DFT-HSE06 predicts that Ca2CuAuZn4Sn2 [Amm2, No. 38] has a density of states within about 0.4 eV of the Fermi level of 0.349 states/eV per atom, a highest zone-centre vibration of the computed cell of 215.5 cm⁻¹ and an energy of mixing from CaAuZn2Sn and CaCuZn2Sn in the I4mm structure of -3.380 meV/atom.

DFT-PBEsol predicts that Ta3Ga [P4/mmm, No. 123] (remark: without LO-TO splitting) has a highest zone-center phonon frequency of 206 cm⁻¹.

DFT-PBEsol predicts that Zr6AlGa2N3 [C2/m, No. 12] has a bulk modulus of 150 GPa.

MS2 predicts that B2 cobalt aluminide [Pm-3m, No. 221] (+1% isotropic strain within the (111) plane) has a density of states within about 0.2 eV of the Fermi level of 0.396 states/eV per atom, a mean Fermi velocity of 2.668 10⁵ m/s, an energy relative to the unstrained cell of 1.329 meV/atom and a mean in-plane stress, positive in tension of 4.533 GPa.

GFN1-xTB (tight binding) gives W3MoS2Se6 [P3m1, No. 156] (-0.75% isotropic strain within the (0001) plane) (remark: doubtful: it relaxed to a cell whose proportions differ from the given one's by over 8%) a lowest optical phonon at the zone centre (negative if imaginary) of 15.57 cm⁻¹.

DFT-HSE06 gives Ag2Sc4BiAsSe4 [C222, No. 21] a calculated band gap of 2.03 eV.

DFT-PBEsol gives BaSr2CaSe4 [P2/m, No. 10] a volume of 30.1 Å³ per atom.

DFT-HSE06 gives W3IrPt2 [P4/mmm, No. 123] (remark: doubtful: the average over energy may be far from the value at the Fermi level itself, and can even change the other way) a density of states within about 0.2 eV of the Fermi level of 0.485 states/eV per atom.